Calculated properties

Task: estimate the PBEsol result for Ta2GeB in P63/mmc, hexagonal.
Answer: bulk elastic modulus 207 GPa

Task: estimate the LDA result for BaIrGe2 in R-3m, rhombohedral.
Answer: bulk elastic modulus 94 GPa

Q: What does PBEsol give for YLu3Zn2In2 in P-4m2, tetragonal?
A: The bulk elastic modulus is 71 GPa.

Task: estimate the PBEsol result for TaMoInC in P-3m1.
Answer: bulk elastic modulus 185 GPa

Task: estimate the PBEsol result for Sc4AsSbPBi in P2/m.
Answer: bulk elastic modulus 80 GPa

Q: What does Stillinger-Weber (force field) give for Cd3ZnS3Te in Pm, monoclinic?
A: The bulk elastic modulus is 62 GPa.

Task: estimate the MACE-MPA-0 (machine-learned potential) result for NbAg5 in P4/mmm, tetragonal.
Answer: bulk elastic modulus 95 GPa

Q: What does SevenNet-0 (machine-learned potential) give for NiPdIn4 in P4/mmm, tetragonal?
A: The bulk elastic modulus is 74 GPa.

Task: estimate the PBEsol result for Al3PAs2 in P3m1, trigonal.
Answer: bulk elastic modulus 77 GPa

Q: What does PBEsol give for CaLaCeZn in I4/mmm?
A: The bulk elastic modulus is 26 GPa.

Q: What does MACE-MPA-0 (machine-learned potential) give for Hf2PbSiO8 in Cmm2?
A: The bulk elastic modulus is 187 GPa.

Q: What does MACE-MPA-0 (machine-learned potential) give for Sr2Cu3Ge in R-3m, rhombohedral?
A: The bulk elastic modulus is 44 GPa.

Task: estimate the PET-MAD-S 1.6 (machine-learned potential) result for Cu2HgSiSe2Te2 in Fmm2, orthorhombic.
Answer: bulk elastic modulus 57 GPa

Q: What does SevenNet-l3i5 (machine-learned potential) give for TiNb2CN2 in Cm, monoclinic?
A: The bulk elastic modulus is 261 GPa.

Q: What does PBEsol give for gold(III) phosphate (AuPO4) in I-4, tetragonal?
A: The bulk elastic modulus is 61 GPa.

Task: estimate the PBEsol result for Cs2SnZn2Te4 in C2/m, monoclinic.
Answer: bulk elastic modulus 23 GPa